Calculated properties

Within rev-vdW-DF2, the reaction Al(CH3)3* → Al(CH3)2* + CH3* on Al-terminated γ-TiAl(110) precovered with 17.5 Al per nm² (supercell area of 1.37 nm²) (remark: this method missed its lab check on clean surfaces' barriers) is found to have a transition-state energy referenced to the vapour-phase reactant of -0.79 eV and an ETS(covered) − ETS(clean), both relative to the gas phase of 0.17 eV.